Computed values

Calculations on the splitting of surface-bound N2O into surface-bound NO and N on the ruthenium (0001) surface already carrying 1.9 ethylcyclopentadienyl ligands per square nanometer (slab cell with a surface area of 1.59 nm²) with RPBE//rev-vdW-DF2 (remark: not checked against measurements) yield a reaction energy (each species adsorbed separately) of -2.62 eV.